DFT-PBEsol gives Au<sub>2</sub>P<sub>3</sub> in C2/m (uniaxially strained by +4.5% along [001]) a total energy per atom referenced to zero strain of 7.299 meV per atom and a uniaxial stress (tension positive) of 2.850 GPa.
DFT (r2SCAN) gives BiGaAl<sub>2</sub>Sb<sub>4</sub> in P-4m2 a calculated energy gap of 0.23 eV.
DFT-PBEsol predicts that VFeSb in F-43m has a heat of formation of -0.28 eV per atom.
revTPSS predicts that TiAl in Cmmm (with the lattice vectors of MoAl) (remark: doubtful) has an average v<sub>F</sub> of 3.555 10⁵ m/s.
PBE+D3 predicts that MgAl<sub>2</sub>SnO<sub>6</sub> in P-3m1 (-3% (0001) biaxial strain) has a calculated energy gap of 0.26 eV.
DFT-PBE gives SnSiC2 in P-4m2 (remark: doubtful) a Δn (n<sub>e</sub> − n<sub>o</sub>) of 0.044.
DFT-PBEsol predicts that CuAuSn6Bi2 in C2 has a D<sub>calc</sub> of 9.173 g/cm3, a mean nearest-neighbour (NN) spacing of 2.793 Å, a unit-cell parameter a of 6.505 Å, a b-axis length of 11.94 Å, a c of 6.486 Å and a β (conventional cell) of 90.11 degrees.
DFT-PBEsol predicts that Nb<sub>3</sub>Al<sub>5</sub> in Pmmm has a heat of formation of -0.31 eV per atom.
PBE+U predicts that La2PbSnO6 in R-3 has a volume per atom of 16.6 Å³/atom.
hybrid DFT (HSE06) predicts that InGaPAs in R3m (ε<sub>biax</sub> = +1% in the (0001) plane, all other strains zero) has a calculated energy gap of 0.64 eV.
MS2 predicts that LiLuO<sub>2</sub> in I4<sub>1</sub>/amd has a calculated energy gap of 4.17 eV.
optB88-vdW predicts that NbWS2Se2 in P-6m2 (-1% biaxial strain in the (0001) plane) has a mean density of states in a window of roughly ±0.2 eV centred on E<sub>F</sub> of 0.505 states/eV per atom, a total energy per atom referenced to zero strain of 2.999 meV per atom and an average in-plane stress (σ<sub>xx</sub> + σ<sub>yy</sub>)/2 (tensile > 0) of -2.401 GPa.
DFT-PBE predicts that a sheet of GaTe has an electron affinity χ of 3.87 eV.
PBE+U predicts that CaVFeO4 in Pnma has a volume per atom of 11.0 Å³/atom.
DFT-PBEsol predicts that AlB<sub>3</sub>N<sub>2</sub>P<sub>2</sub> in R3m (at a pressure of 9 GPa) has an effective mass of electrons of 0.39 m_0.
DFT-PBEsol gives InScN<sub>2</sub> in Cm (with the lattice vectors of InGaN<sub>2</sub>) a mean nearest-neighbour (NN) spacing of 2.034 Å and a ⟨d<sub>NN</sub>⟩ (Sc site, 4-fold coordination) of 2.023 Å.